First-principles data

GGA-PBE run on Ti5Ga3 (P63/mcm) finished: density ρ = 5.59 g/cm³, signed distance to the hull of all other phases (positive above) = 13 meV atom⁻¹, cohesive energy of the solid = 4.70 eV per atom, DOS(E_F) = 1.21 per eV per atom
r²SCAN run on orthorhombic ZrLuB8 (Cmmm), treated as non-magnetic finished: density ρ = 6.14 g/cm³, cohesive energy of the solid = 6.47 eV per atom, DOS(E_F) = 0.16 per eV per atom
r²SCAN run on orthorhombic AlCaBO4 (Pnma) finished: density ρ = 3.32 g/cm³, signed distance to the hull of all other phases (positive above) = 43 meV atom⁻¹, cohesive energy of the solid = 6.43 eV per atom
r²SCAN run on NaRa2IO6 (Fm-3m) finished: density ρ = 7.56 g/cm³, cohesive energy of the solid = 4.17 eV per atom
r²SCAN run on orthorhombic FeBaO2F (Pma2) finished: density ρ = 6.11 g/cm³, cohesive energy of the solid = 5.32 eV per atom
r²SCAN run on trigonal AlSiP (P3m1) finished: density ρ = 2.32 g/cm³, signed distance to the hull of all other phases (positive above) = 58 meV atom⁻¹, cohesive energy of the solid = 4.32 eV per atom
r²SCAN run on hexagonal Mg2Li6Na5 (P6/mmm) finished: density ρ = 0.95 g/cm³, signed distance to the hull of all other phases (positive above) = 63 meV atom⁻¹, cohesive energy of the solid = 1.36 eV per atom, DOS(E_F) = 0.41 per eV per atom
r²SCAN+rVV10 run on trigonal ScMn3O5H (P-3m1) finished: density ρ = 4.17 g/cm³, cohesive energy of the solid = 5.39 eV per atom